[rVV10] NiCoMnSe₃ (P2₁/m, No. 11), two-dimensional crystal, 1-layer-thick film (remark: doubtful): magnetic moment = 0.1 μB/atom
[HSE06] NpCs₂Br₆ (Fm3̄m, No. 225), (111) surface, film 12.7 angstroms in thickness: magnetic moment = 0.3 μB/atom
[mBEEF] InCo₂Ta (Fm3̄m, No. 225), (110) surface, film 8.6 angstroms in thickness: magnetic moment = 0.5 μB/atom
[r2SCAN] Co₃MgCaO₈ (Cm, No. 8): magnetic moment = 0.2 μB/atom
[r2SCAN] PdCrAs (P6̄2m, No. 189), (101̄0) surface, film 11.2 angstroms in thickness: magnetic moment = 1.1 μB/atom
[r2SCAN] Ni₃Mn (R3̄m, No. 166), (0001) surface, film 4.0 angstroms in thickness: magnetic moment = 1.5 μB/atom
[LDA] CoFe₄ (Fmmm, No. 69): magnetic moment = 2.4 μB/atom
[PBEsol] Pt₂NiI₉ (P321, No. 150): magnetic moment = 0.1 μB/atom
[HSE06] AuPt₂Fe, (112̄0)-cut slab, thickness ≈ 8 Å, Ag substituted for the outermost Au: magnetic moment = 1.0 μB/atom
[r2SCAN] ZnCoIr₂, (110)-cut slab, thickness ≈ 8 Å, Ni substituted for the outermost Co: magnetic moment = 0.4 μB/atom
[LDA] TiRbSe₂, (001)-cut slab, ~8 Å thick, indexed on the ordered crystal's axes: magnetic moment = 0.2 μB/atom
[PBEsol] CoBa₂B₂O₆ (C2/m, No. 12), (100) surface, film 12.5 angstroms in thickness (remark: not the ground state): magnetic moment = 0.3 μB/atom
[r2SCAN] Y3Fe4Ga4 (I-43m), (001) surface, 10.9 Å film: magnetic moment = 0.8 μB/atom
[HSE06] CoCr₂B₂ (P4/mbm, No. 127), (101) surface, film 9.1 angstroms in thickness: magnetic moment = 1.2 μB/atom
[SCAN+rVV10] MnSn2O2Cl2 (C2/m) (remark: not the ground state): magnetic moment = 0.7 μB/atom
[r2SCAN] Ir₈V, (110)-cut slab, thickness ≈ 11 Å, indexed as {100} in the underlying cubic cell, Co substituted for the outermost Ir (remark: doubtful): magnetic moment = 0.7 μB/atom
[r2SCAN] SnIr₂U₂ (P4/mbm, No. 127): magnetic moment = 0.7 μB/atom
[HSE06] NaFeP (P4/nmm), (100) surface, 11.3 Å film: magnetic moment = 1.0 μB/atom
[WC] LaMnFeSi2 (I-4m2), (100) surface, 7.9 Å film: magnetic moment = 0.9 μB/atom
[r2SCAN] AlCu₂Co₂ (R3̄m, No. 166), (101̄1) surface, film 8.8 angstroms in thickness: magnetic moment = 0.6 μB/atom
[PBEsol+SOC] PdCo₄Hf₅ (P4/mmm, No. 123), (101) surface, film 9.2 angstroms in thickness: magnetic moment = 0.2 μB/atom
[PBEsol] RbSmC2O6 (C2/c), (001) surface, 6.7 Å film: magnetic moment = 0.5 μB/atom
[BEEF-vdW] Al₂Co₃Ti₅ (P4/mmm, No. 123), (110) surface, film 8.1 angstroms in thickness: magnetic moment = 0.1 μB/atom
[PBEsol] SnFe₃Hf₂ (P6₃/mmc, No. 194): magnetic moment = 0.7 μB/atom